First-principles data

- the gas-phase dissociative ionization e⁻ + Al(SH) → Al⁺ + SH + 2 e⁻: PBE0-D3(BJ)//ωB97X-D3(BJ) (remark: not checked against measurements) thermochemical threshold energy at 0 K 9.91 eV
- Ga2O3 (amorphous), O atom (bonded to 3 Ga; 3.10 Å from the defect) at an O vacancy (charge 0; the missing O was bonded to 3 Ga; nearest metals Ga at 1.5 Å, Ga at 1.6 Å, Ga at 2.2 Å, Ga at 3.4 Å and Ga at 3.5 Å): r²SCAN (remark: such values missed their lab check; a learned potential made the glass) quadrupole coupling C_Q of ¹⁷O 5.63 MHz, field-gradient asymmetry η 0.48